Calculated properties

With r2SCAN meta-GGA, we obtain for TaN (P-6m2) (structure type WC, shear plane (10-10), shear direction [0001], other σ<sub>ij</sub> = 0) a distance between the Ta-N neighbours that the load stretches most (at 0% shear strain) of 2.226 Å, a distance between the Ta-N neighbours that the load stretches most (at 1.4% shear strain) of 2.241 Å, a distance between the Ta-N neighbours that the load stretches most (at 3.5% shear strain) of 2.268 Å, a distance between the Ta-N neighbours that the load stretches most (at 7% shear strain) of 2.321 Å, a distance between the Ta-N neighbours that the load stretches most (at 10.5% shear strain) of 2.390 Å and a distance between the Ta-N neighbours that the load stretches most (at 12.2% shear strain) of 2.434 Å.